Simulation summary

Task: estimate the SevenNet-0 (machine-learned potential) result for antimony at the arsenic position in orthorhombic AsSc₄Te₃ (Cmmm) (1/4 substitution).
Answer: ΔE_sub 0.70 eV

Task: estimate the vdW-DF2 result for copper at the gold position (5-fold site) in orthorhombic AgAu₃Ga₄Sr₂ (C222) (1/9 substitution).
Answer: ΔE_sub 0.71 eV

Task: estimate the PBEsol+D3(BJ) result for As substituting for Se (site 5 of 5) in In3Ga5Se5S3 (P3m1) (1 in 15) (remark: doubtful: it includes the strain energy of another functional's geometry).
Answer: ΔE_sub 1.80 eV

Task: estimate the PBEsol result for Pt substituting for Ni in Sc4Ni2ZnGa (R-3m) (1 in 8).
Answer: ΔE_sub -1.61 eV

Task: estimate the PBEsol result for Zn substituting for Ag in Mg2La3Ag (P4/mmm) (1 in 4).
Answer: ΔE_sub 0.00 eV

Q: What does PBEsol give for tantalum at the scandium position in hexagonal AgGaSc (P6₃/mmc) (1/12 substitution)?
A: The ΔE_sub is 1.51 eV.

Q: What does vdW-DF-cx give for mercury at the zinc position (site 2 of 2) in monoclinic Cd₂S₅Zn₃ (C2) (1/9 substitution) (remark: doubtful: it includes the strain energy of another functional's geometry)?
A: The ΔE_sub is 1.10 eV.

Task: estimate the r2SCAN result for cobalt at the nickel position in inverse spinel Fe₂NiO₄ (Imma) (1/4 substitution).
Answer: ΔE_sub -0.22 eV

Task: estimate the optB88-vdW result for cadmium at the indium position (site 2 of 4) in triclinic AlAsIn₄Sb₄ (P1) (1/12 substitution) (remark: doubtful: it includes the strain energy of another functional's geometry).
Answer: ΔE_sub 0.44 eV

Q: What does r2SCAN give for gold at the silver position in tetragonal Ag₂CaZn₂ (I4/mmm) (1/10 substitution)?
A: The ΔE_sub is -0.71 eV.

Task: estimate the HSE06 result for C substituting for Zn in stannite Cu2ZnGeS4 (I-42m) (1 in 5).
Answer: ΔE_sub 7.59 eV

Q: What does PBEsol give for tellurium at the selenium position (site 1 of 6) in monoclinic CdSe₆Zn₅ (Cm) (1/18 substitution)?
A: The ΔE_sub is 0.55 eV.

Task: estimate the r2SCAN result for lanthanum at the thorium position in monoclinic CaRb₂Se₄Th (P2/m) (1/4 substitution).
Answer: ΔE_sub 1.39 eV

Q: What does PBEsol give for Cu substituting for Ni (site 1 of 4) in MgSc3Ni8 (Cm) (1 in 24)?
A: The ΔE_sub is 0.31 eV.

Task: estimate the rVV10 result for copper at the indium position (6-fold site) in rhombohedral In₃Se₄ (R3̄m) (1/12 substitution) (remark: doubtful).
Answer: ΔE_sub 0.70 eV

Q: What does PBEsol give for Cd substituting for Ta in C15 TaV2 (Fd-3m) (1 in 8)?
A: The ΔE_sub is 1.49 eV.